DFT results

crystal & symmetry & method & remark & ΔHf [eV/atom] & experiment \\
\hline
La₂TeSeO₆F₂ & No. 1 & r2SCAN & - & -2.58 & - \\
InY4Ga3 & P4/mmm & AM05 & doubtful: it includes the strain energy of another functional's geometry & -0.60 & - \\
MgCd₂PbSSe₃ & No. 6 & r2SCAN+SOC & - & -0.82 & - \\
Ba₂Al₇Si & No. 115 & PET-OMat-S (machine-learned potential) & - & -0.21 & - \\
Hg4As5P3 & P1 & PET-OMat-S (machine-learned potential) & - & 0.10 & - \\
Mg₂SnTe₃ & No. 164 & LDA & doubtful: it includes the strain energy of another functional's geometry & -0.63 & - \\
diphosphorus trisulfide & No. 14 & r2SCAN+D3(BJ) & - & -0.25 & P2S3 (phase not stated): formation enthalpy = -19.2 kcal/mol (298 K) \\
TaV₇W₂Cr₂ & No. 107 & HSE06 & - & 0.14 & - \\
TiNi6P4 & P-6m2 & SevenNet-l3i5 (machine-learned potential) & - & -0.66 & - \\
BaPdInZn₂ & No. 107 & rev-vdW-DF2 & - & -0.39 & - \\
Au2B & P63/mmc & PET-OMat-S (machine-learned potential) & - & 0.47 & - \\
ordered AlAs₀.₈Sb₀.₂ & No. 82 & MS0 & doubtful: it includes the strain energy of another functional's geometry & -0.55 & - \\
RbK₄AuAs₂ & No. 166 & r2SCAN+D3(BJ) & doubtful: it includes the strain energy of another functional's geometry & -0.58 & - \\
RbLi₂BN₂ & No. 139 & PET-OMAD-S+D3(BJ) (machine-learned potential) & - & -0.85 & - \\
CdPbSSe & No. 156 & HSE06 & - & -0.58 & - \\
β-Ti₃Au & No. 223 & WC & - & -0.41 & - \\
ordered CuAl₀.₅Ga₀.₅Te₂ & No. 82 & r2SCAN+D3(BJ) & - & -0.35 & - \\
thortveitite (scandium pyrosilicate) & No. 12 & SCAN+rVV10 & - & -3.55 & - \\
Zn₃MoO₆ & No. 148 & PBEsol & - & -1.58 & - \\
MgCdZnSe3 & R3m & HSE06 & - & -1.00 & - \\
Ti₄Ru & No. 87 & optPBE-vdW & - & -0.32 & - \\
TlGa₃Al₂N₆ & No. 156 & rev-vdW-DF2 & doubtful: it includes the strain energy of another functional's geometry & -0.61 & - \\
Sn2TiSiO6 & R3 & optB86b-vdW & doubtful: it includes the strain energy of another functional's geometry & -2.41 & - \\
CrSn₂ & No. 139 & PBEsol & - & 0.32 & - \\
Ru₂Mo₃N₅ & No. 187 & optB88-vdW & doubtful: it includes the strain energy of another functional's geometry & -0.08 & - \\
HfZrSb & C2/c & HSE06 & - & -0.66 & - \\
CaAg₂In & No. 225 & r2SCAN+SOC & - & -0.32 & - \\
dititanium carbide & No. 63 & MACE-MPA-0 (machine-learned potential) & - & -0.63 & - \\
TiGeO4 & C2/m & HSE06 & - & -2.41 & - \\
NbAu & No. 67 & WC & - & -0.14 & - \\
ScAlTa₂O₈ & No. 44 & MS2 & doubtful: it includes the strain energy of another functional's geometry & -3.04 & - \\
AgCuZnSnTe4 & I-4 & r2SCAN & - & -0.26 & - \\